DFT results

crystal	space group	functional	magnetic moment [μB/atom]
trigonal Ba3 Cr1 O9 Sb2	P-3m1, #164	r2SCAN+U	0.24